compound  symmetry  theory  remark  energy of formation [eV/atom]
Co$_{4}$CuAgAl$_{4}$  Pm  MS-B86bl  doubtful: it includes the strain energy of another functional's geometry  -0.09
YZn$_{2}$AlSi  Imm2  PET-OMat-S (machine-learned potential)  -  -0.41
Zn$_{2}$Ge  Fm$\bar{3}$m  DFT-r2SCAN  -  0.08
BaMg$_{6}$Al$_{2}$  P4/mmm  DFT-r2SCAN  -  -0.09
ScAuOSe  Cmme  MACE-MPA-0 (machine-learned potential)  -  -1.76
Ge$_{3}$Sn$_{2}$SeTe$_{4}$  I4mm  DFT-PBEsol  -  -0.15
MgHgZn2O4  Pmm2  DFT-PBEsol  -  -1.43
ScAlN$_{2}$  P4/nmm  vdW-DF  doubtful: it includes the strain energy of another functional's geometry  -1.73
Zr$_{2}$TiSe$_{6}$  C2/m  rVV10  -  -1.22
In3GaB2As6  P3m1  WC  doubtful: it includes the strain energy of another functional's geometry  0.13
Rb$_{3}$Cr$_{3}$Se$_{2}$S$_{4}$  P1  MACE-MPA-0 (machine-learned potential)  -  -0.84
Li$_{2}$InO$_{2}$F  P$\bar{3}$m1  DFT-PBEsol  -  -2.17